Computed values

Task: estimate the r²SCAN result for Ba<sub>2</sub>ZnIn<sub>4</sub>Al<sub>3</sub> (space group P-4m2).
Answer: In 5p orbital occupancy per atom 2.5, barycentre of the filled part of the In 5p band referenced to the Fermi energy -2.64 eV, Al 3p orbital occupancy per atom 2.4 and barycentre of the filled part of the Al 3p band referenced to the Fermi energy -2.85 eV

Q: What does r²SCAN give for AuCu3-type UGe3 (space group Pm-3m)?
A: The Ge 4p orbital occupancy per atom is 2.3 and the barycentre of the filled part of the Ge 4p band referenced to the Fermi energy is -3.34 eV.

Q: What does r²SCAN give for NiAu<sub>4</sub>Zn<sub>5</sub> (space group P4/mmm)?
A: The Ni 3d orbital occupancy per atom is 9.1, the barycentre of the filled part of the Ni 3d band referenced to the Fermi energy is -1.61 eV, the Au 5d orbital occupancy per atom is 9.8, the barycentre of the filled part of the Au 5d band referenced to the Fermi energy is -5.16 eV, the Zn 3d orbital occupancy per atom is 10 and the barycentre of the filled part of the Zn 3d band referenced to the Fermi energy is -7.80 eV.

Q: What does r²SCAN give for Lu<sub>2</sub>Si<sub>2</sub>O<sub>7</sub> (space group P2<sub>1</sub>/c)?
A: The O 2p orbital occupancy per atom is 5.1 and the barycentre of the filled part of the O 2p band referenced to the valence band edge E<sub>v</sub> is -2.37 eV.

Task: estimate the r²SCAN result for BaSrIr2N2 (space group P-4m2).
Answer: Ba 5p orbital occupancy per atom 6.0, barycentre of the filled part of the Ba 5p band referenced to the Fermi energy -13.17 eV, Ir 5d orbital occupancy per atom 7.7, barycentre of the filled part of the Ir 5d band referenced to the Fermi energy -2.45 eV, N 2p orbital occupancy per atom 4.2 and barycentre of the filled part of the N 2p band referenced to the Fermi energy -4.69 eV

Q: What does r²SCAN give for YZr5Si5O20(PO4) (space group C222)?
A: The P 3p orbital occupancy per atom is 1.0, the barycentre of the filled part of the P 3p band referenced to the valence band edge E<sub>v</sub> is -5.56 eV, the O 2p orbital occupancy per atom is 5.0 and the barycentre of the filled part of the O 2p band referenced to the valence band edge E<sub>v</sub> is -2.63 eV.

Q: What does r²SCAN give for LiRuF<sub>6</sub> (space group R-3)?
A: The Ru 4d orbital occupancy per atom is 5.2, the barycentre of the filled part of the Ru 4d band referenced to the valence band edge E<sub>v</sub> is -4.27 eV, the F 2p orbital occupancy per atom is 5.5 and the barycentre of the filled part of the F 2p band referenced to the valence band edge E<sub>v</sub> is -3.03 eV.

Task: estimate the r²SCAN result for Ag<sub>4</sub>Zn<sub>2</sub>Ga<sub>5</sub> (space group C2/m).
Answer: Ag 4d orbital occupancy per atom 9.8, barycentre of the filled part of the Ag 4d band referenced to the Fermi energy -5.35 eV, Zn 3d orbital occupancy per atom 10, barycentre of the filled part of the Zn 3d band referenced to the Fermi energy -7.75 eV, Ga 4s orbital occupancy per atom 1.3 and barycentre of the filled part of the Ga 4s band referenced to the Fermi energy -5.88 eV

Q: What does r²SCAN+U give for BaCr<sub>3</sub>(BO<sub>3</sub>)<sub>4</sub> (space group R32)?
A: The Ba 5p orbital occupancy per atom is 5.9, the barycentre of the filled part of the Ba 5p band referenced to the Fermi energy is -10.21 eV, the Cr 3d orbital occupancy per atom is 4.0, the barycentre of the filled part of the Cr 3d band referenced to the Fermi energy is -2.50 eV, the B 2p orbital occupancy per atom is 1.0 and the barycentre of the filled part of the B 2p band referenced to the Fermi energy is -5.17 eV.

Task: estimate the r²SCAN result for MgPt<sub>7</sub>Ge<sub>2</sub>Bi<sub>2</sub> (space group I4/mmm).
Answer: Bi 6s orbital occupancy per atom 1.9, barycentre of the filled part of the Bi 6s band referenced to the Fermi energy -11.04 eV, Bi 6p orbital occupancy per atom 3.0 and barycentre of the filled part of the Bi 6p band referenced to the Fermi energy -3.51 eV

Task: estimate the r²SCAN result for Ag3In(IO3)6 (space group P-1).
Answer: Ag 4d orbital occupancy per atom 9.9, barycentre of the filled part of the Ag 4d band referenced to the valence band edge E<sub>v</sub> -1.26 eV, In 5s orbital occupancy per atom 0.5, barycentre of the filled part of the In 5s band referenced to the valence band edge E<sub>v</sub> -6.86 eV, In 5p orbital occupancy per atom 0.7 and barycentre of the filled part of the In 5p band referenced to the valence band edge E<sub>v</sub> -5.06 eV

Task: estimate the r²SCAN+U result for AgMn(SO<sub>4</sub>)<sub>2</sub> (space group C2/m).
Answer: Ag 4d orbital occupancy per atom 9.9, barycentre of the filled part of the Ag 4d band referenced to the valence band edge E<sub>v</sub> -0.95 eV, Mn 3d orbital occupancy per atom 4.9, barycentre of the filled part of the Mn 3d band referenced to the valence band edge E<sub>v</sub> -4.20 eV, S 3p orbital occupancy per atom 1.2 and barycentre of the filled part of the S 3p band referenced to the valence band edge E<sub>v</sub> -7.35 eV